Computed values

Formula  Space group  Theory  Atomic volume [Å³/atom]
trigonal Ge7C  #156  PET-MAD-S 1.6 (machine-learned potential)  20.1